Simulation summary

- Fe$_2$S$_3$ (R$\bar{3}$c, #167): r²SCAN formation enthalpy -0.4 eV per atom
- Ca$_3$HfTiO$_7$ (I4mm, #107), at p = 4 GPa: TASK theoretical E$_g$^dir 2.994 eV